Computed values

According to rev-vdW-DF2, Cu(CF2C(O)CHC(CF3)O)(cod) adsorbed on Al/Cu-terminated η2-CuAl(001) (axes b < c < a) (cod: 1,5-cyclooctadiene) has a shortest bond from adsorbate Cu to surface Cu of 2.75 Å, a shortest bond from adsorbate O to surface Al of 1.81 Å, a shortest bond from adsorbate C to surface Al of 2.12 Å, a longest C-C bond length within the adsorbate of 1.54 Å, a longest Cu-C bond length within the adsorbate of 2.09 Å and a longest Cu-O bond length within the adsorbate of 2.07 Å.